Compound & Space group & Theory & Result & experimental value \\
\hline
MnTa$_2$O$_6$ & No. 136 & Boltzmann equation in r²SCAN & relative coherence contribution to the lattice thermal conductivity at 300 K (BTE, r2SCAN) 9.00 %; mean phonon Γ/ω at 300 K (r2SCAN BTE) 3.10 % & - \\
orthorhombic CaTa$_2$O$_6$ & - & Boltzmann equation in r²SCAN & relative coherence contribution to the lattice thermal conductivity at 300 K (BTE, r2SCAN) 8.68 %; r2SCAN Boltzmann-transport lattice thermal conductivity anisotropy (highest/lowest direction) at 300 K 2.66; lowest directional κ$_L$ at 300 K (r2SCAN, phonon BTE) 3.69 W/(m K); mean phonon Γ/ω at 300 K (r2SCAN BTE) 2.01 %; directionally averaged lattice contribution to the thermal conductivity at 300 K (DFT, r2SCAN) 5.92 W/(m K) & - \\
ZnAlSbS & No. 160 & Boltzmann equation in r²SCAN+rVV10 & relative coherence contribution to the lattice thermal conductivity at 300 K (BTE, r2SCAN) 1.44 %; r2SCAN Boltzmann-transport lattice thermal conductivity anisotropy (highest/lowest direction) at 300 K 1.22; lowest directional κ$_L$ at 300 K (r2SCAN, phonon BTE) 5.78 W/(m K); mean phonon Γ/ω at 300 K (r2SCAN BTE) 3.36 %; average κ$_{lat}$ (r2SCAN+vdW, 300 K) 6.2 W/(m K) & - \\
SrZnPF & No. 129 & Boltzmann equation in r²SCAN & relative coherence contribution to the lattice thermal conductivity at 300 K (BTE, r2SCAN) 3.00 %; r2SCAN Boltzmann-transport lattice thermal conductivity anisotropy (highest/lowest direction) at 300 K 1.50; lowest directional κ$_L$ at 300 K (r2SCAN, phonon BTE) 4.48 W/(m K); mean phonon Γ/ω at 300 K (r2SCAN BTE) 2.10 %; isotropic average of the lattice thermal conductivity tensor at 300 K (Boltzmann transport, r2SCAN meta-GGA) 5.99 W/(m K) & - \\
Zn$_3$MoN$_4$ & No. 31 & Boltzmann equation in r²SCAN & relative coherence contribution to the lattice thermal conductivity at 300 K (BTE, r2SCAN) 1.00 %; r2SCAN Boltzmann-transport lattice thermal conductivity anisotropy (highest/lowest direction) at 300 K 1.22; lowest directional κ$_L$ at 300 K (r2SCAN, phonon BTE) 28.82 W/(m K); mean phonon Γ/ω at 300 K (r2SCAN BTE) 1.10 %; isotropic average of the lattice thermal conductivity tensor at 300 K (Boltzmann transport, r2SCAN meta-GGA) 31.43 W/(m K); isotropically averaged lattice contribution to the thermal conductivity for a crystallite size of 20 nm at 300 K (DFT, r2SCAN) 5.49 W/(m K) & - \\
La$_2$ZnPdO$_6$ & No. 14 & Boltzmann equation in r²SCAN & relative coherence contribution to the lattice thermal conductivity at 300 K (BTE, r2SCAN) 11.48 %; r2SCAN Boltzmann-transport lattice thermal conductivity anisotropy (highest/lowest direction) at 300 K 1.32; lowest directional κ$_L$ at 300 K (r2SCAN, phonon BTE) 3.25 W/(m K); mean phonon Γ/ω at 300 K (r2SCAN BTE) 2.82 %; directionally averaged lattice contribution to the thermal conductivity at 300 K (DFT, r2SCAN) 3.87 W/(m K) & - \\
Ca3Ti2O7 & Cmc21 & Boltzmann equation in r²SCAN & relative coherence contribution to the lattice thermal conductivity at 300 K (BTE, r2SCAN) 31.91 %; r2SCAN Boltzmann-transport lattice thermal conductivity anisotropy (highest/lowest direction) at 300 K 1.09; smallest principal value of the lattice thermal conductivity tensor at 300 K calculated with the r²SCAN functional 3.32 W/(m K); mean phonon Γ/ω at 300 K (r2SCAN BTE) 3.78 %; isotropic average of the lattice thermal conductivity tensor at 300 K (Boltzmann transport, r2SCAN meta-GGA) 3.50 W/(m K) & - \\
cubic ZrOS & - & Boltzmann equation in r²SCAN & relative coherence contribution to the lattice thermal conductivity at 300 K (BTE, r2SCAN) 1.93 %; r2SCAN Boltzmann-transport lattice thermal conductivity anisotropy (highest/lowest direction) at 300 K 1.00; lowest directional κ$_L$ at 300 K (r2SCAN, phonon BTE) 9.13 W/(m K); mean phonon Γ/ω at 300 K (r2SCAN BTE) 0.76 %; directionally averaged lattice contribution to the thermal conductivity at 300 K (DFT, r2SCAN) 9.13 W/(m K) & - \\
AgCuGa$_2$Te$_2$Se$_2$ & No. 5 & Boltzmann equation in r²SCAN+rVV10 & relative coherence contribution to the lattice thermal conductivity at 300 K (BTE, r2SCAN) 4.47 %; r2SCAN Boltzmann-transport lattice thermal conductivity anisotropy (highest/lowest direction) at 300 K 1.31; lowest directional κ$_L$ at 300 K (r2SCAN, phonon BTE) 1.92 W/(m K); mean phonon Γ/ω at 300 K (r2SCAN BTE) 2.95 %; average κ$_{lat}$ (r2SCAN+vdW, 300 K) 2.21 W/(m K) & - \\
Zn4Te3Se & P-43m & Boltzmann equation in r²SCAN+rVV10 & relative coherence contribution to the lattice thermal conductivity at 300 K (BTE, r2SCAN) 1.57 %; r2SCAN Boltzmann-transport lattice thermal conductivity anisotropy (highest/lowest direction) at 300 K 1.00; lowest directional κ$_L$ at 300 K (r2SCAN, phonon BTE) 13.50 W/(m K); mean phonon Γ/ω at 300 K (r2SCAN BTE) 1.01 %; average κ$_{lat}$ (r2SCAN+vdW, 300 K) 13.5 W/(m K) & - \\
Cd4BeTe5 & I-4 & Boltzmann equation in r²SCAN & relative coherence contribution to the lattice thermal conductivity at 300 K (BTE, r2SCAN) 2.24 %; r2SCAN Boltzmann-transport lattice thermal conductivity anisotropy (highest/lowest direction) at 300 K 1.14; lowest directional κ$_L$ at 300 K (r2SCAN, phonon BTE) 3.53 W/(m K); mean phonon Γ/ω at 300 K (r2SCAN BTE) 1.34 %; directionally averaged lattice contribution to the thermal conductivity at 300 K (DFT, r2SCAN) 3.9 W/(m K) & - \\
tetragonal AgGaS$_2$ & - & Boltzmann equation in r²SCAN & relative coherence contribution to the lattice thermal conductivity at 300 K (BTE, r2SCAN) 11.78 %; r2SCAN Boltzmann-transport lattice thermal conductivity anisotropy (highest/lowest direction) at 300 K 1.17; lowest directional κ$_L$ at 300 K (r2SCAN, phonon BTE) 0.92 W/(m K); mean phonon Γ/ω at 300 K (r2SCAN BTE) 3.58 %; isotropic average of the lattice thermal conductivity tensor at 300 K (Boltzmann transport, r2SCAN meta-GGA) 1.02 W/(m K) & thermal conductivity 0.015 W/(cm K) (chalcopyrite) \\